Simulation summary

Within HSEsol, N substituting for O (site 5 of 5) in Ba4Zr2HfTiO12 (I4mm) (8.33% N) (remark: doubtful) is found to have a theoretical max. energy gap near E_F of 1.865 eV.